Q: What does hybrid DFT (HSE06) give for one N atom replacing one O atom in amorphous In-Ga oxide (In:Ga atomic ratio 1:5) (O site, pre-defect bonds 1.85/1.86 Å to Ga and 2.18 Å to In, EF = EC, vs. ½N2 and ½O2) (remark: a learned potential made the glass; not checked against measurements, and a related check on crystals missed; a single hole may be bound too weakly; one site in one model)?
A: The E_form, charge state 0 is 4.47 eV.

Task: estimate the DFT (r2SCAN) result for an interstitial O2 molecule in amorphous In-Ga-Zn oxide (In:Ga:Zn = 1:1:2) (at a site beside a void where it rests at charge 0 as a triplet O2 molecule, with O bonded to no metal, and O bonded to Zn at 2.46 Å, Fermi level at the conduction band minimum, against O2 gas) (remark: a learned potential made the glass; not checked against measurements, and a related check on crystals missed; without dispersion; one site in one model).
Answer: E_form, charge state 0 0.32 eV, E_form, charge state -1 0.18 eV and E_form, charge state -2 -0.03 eV

Task: estimate the DFT (r2SCAN) result for one N atom replacing one O atom in amorphous Ga-Zn oxide (Ga:Zn atomic ratio 1:5) (O site, original bond lengths 1.80 Å (Ga), 1.89 Å (Zn), 1.98 Å (Zn), Fermi energy at the CBM, relative to ½N2 and ½O2) (remark: a learned potential made the glass; not checked against measurements, and a related check on crystals missed; a single hole may be bound too weakly; one site in one model).
Answer: E_form, charge state 0 4.36 eV

Q: What does HSE06 (relaxed in HSE06) give for fluorine incorporated in place of oxygen in an amorphous oxide of In, Ga and Zn in the atomic ratio 3:1:1 (O site, original bond lengths 1.83 Å (Ga), 2.07 Å (In), 2.20 Å (In), Fermi energy at the CBM, relative to ½F2 and ½O2) (remark: a learned potential made the glass; not checked against measurements; one site in one model)?
A: The E_form, charge state +1 is -1.08 eV.